DFT results

Formula, Theory, Cell volume per atom [A^3/atom]
AuBe5-type Ni5Zr, r²SCAN, 12